First-principles data

compound, symmetry, method, remark, bulk modulus K [GPa]
Hf5Se7Te, "Cm, No. 8", MACE-MPA-0 (machine-learned potential), -, 54
PtZr5, "Cmmm, No. 65", EAM (force field), doubtful: it relaxed to a cell whose proportions differ from the given one's by over 8%, 112